Ag₂GeHgS₃Te in Cm (ε_biax = -1.5% in the (001) plane) was studied in HSE, where its volume per atom equals 25.0 Å3/atom. 3R graphite (carbon) (ε_biax = -2.4% in the (0001) plane) was studied in LDA, where its strain-induced change in total energy equals 43.38 meV/atom and its average in-plane stress (tensile positive) equals -35.40 GPa. F₆GePd in R3̄m was studied in GGA-PBEsol (remark: doubtful), where its theoretical density equals 3.594 g cm⁻³, its length of lattice vector a equals 8.871 Å, its c-axis length equals 5.960 Å and its average Ge-site bond length (12 nearest neighbors) equals 2.860 Å. RuTi₄ in R3̄m was studied in GGA-PBEsol, where its formation energy equals -0.33 eV atom⁻¹. AsCdNTh in R3̄m (uniaxial ε_[112̄0] = +1.5%, ε⊥ = 0) was studied in GGA-PBEsol (remark: without LO-TO splitting), where its highest-frequency Γ mode without LO–TO splitting equals 528 cm^-1. Within PET-MAD-S 1.6 (machine-learned potential), CuPd₂Pt in P4/mmm is found to have a formation energy of -0.11 eV atom⁻¹. Within r²SCAN, SbSc₂Sn in R3̄m is found to have a volume per atom of 25.5 Å3/atom. Within PET-OMat-S (machine-learned potential), Ba₃Cl₃P in Pm3̄m (remark: without LO-TO splitting) is found to have a highest-frequency Γ mode without LO–TO splitting of 163 cm^-1.